DFT results

formula & space group & system & functional & surface energy [J/m2] \\
\hline
Sn6CuAu5 & P-3m1 & (10-10)-oriented surface, film 11.2 angstroms in thickness & SevenNet-l3i5 (machine-learned potential) & 0.4 \\